SrAg2BiF8 (P-1) by r2SCAN meta-GGA (remark: doubtful: the average over energy may be far from the value at the Fermi level itself, and can even change the other way) -> DOS within ~0.4 eV of E_F 0.487 states/eV per atom
NbCoB2 (Pnma) by r2SCAN meta-GGA -> DOS within ~0.4 eV of E_F 0.500 states/eV per atom